Computed values

- InGaZnO4 (indium gallium zinc oxide) [P2/m], V_In center, Ga and Zn ordered in rows, charge -1, spin 1, on the In site with 6 O at a mean 2.19 Å, about C2h symmetry, nucleus: O with 1 Zn at 2.02 Å and 2 In at 2.23 Å, with the most spin, mean of 2 alike: r2SCAN on HSE06 geometries (remark: this charge is never the stable one) ¹⁷O quadrupolar coupling constant C_Q -12.4 MHz, Voronoi atomic spin population ρ 0.805 electrons